Calculated properties

crystal  symmetry  system  method  result
WRuNi2  I4/mmm  -  LDA  density of electronic states g(E) within roughly 0.2 eV on either side of the Fermi level 1.029 states/eV per atom; avg. Fermi velocity vF 2.581 10⁵ m/s
orthorhombic PtAu2  Cmcm, orthorhombic  -  LDA  density of electronic states g(E) within roughly 0.2 eV on either side of the Fermi level 0.394 states/eV per atom
rhombohedral In2Ga3P2Sb3  R3m, rhombohedral  cell parameters taken from In2Ga3P2As3  HSE  density of electronic states g(E) within roughly 0.2 eV on either side of the Fermi level 0.026 states/eV per atom
tetragonal MgCuZnCdSe4  I-4, tetragonal  -  LDA  density of electronic states g(E) within roughly 0.2 eV on either side of the Fermi level 0.584 states/eV per atom